{"formula": "amorphous InGaZnO4", "case": "Zn atom (neighbours O at 1.91, 1.98 and 2.01 Å; H at 1.74 Å; nearest metal Ga at 2.91 Å; 1.74 Å from the defect) at an O vacancy holding two H (charge +2; as one H on metal and a hydroxyl; the missing O was bonded to 2 In, 1 Ga and 1 Zn; nearest metals In at 2.0 Å, Zn at 2.1 Å, Ga at 2.3 Å, In at 2.8 Å and Zn at 3.2 Å)", "xc": "HSE06 ΔSCF on r2SCAN geometries", "remark": "not checked against measurements; a learned potential made the glass; without the cell's charged background, about 0.2 eV higher per unit of positive charge", "core-level Zn 2p binding-energy shift (relative to its element's mean in the defect-free film) [eV]": 0.44}
{"formula": "bare W(110)", "case": "reaction [C5H7O2]* + Zr(NMe2)4 → NMe2* + [C5H7O2]Zr(NMe2)3* (Zr(NMe2)4 = tetrakis(dimethylamido)zirconium) at a full inhibitor layer of acetylacetone (enol) (bound by Hacac → C5H7O2* + ½ H2; 2.7 per nm²), 1.48 nm² cell", "xc": "rev-vdW-DF2//r2SCAN+rVV10", "remark": "not checked against measurements; a higher saddle may lie on the way", "transition-state energy (relative to the separated reactants) [eV]": 2.44, "activation barrier (from the adsorbed state) [eV]": 3.09}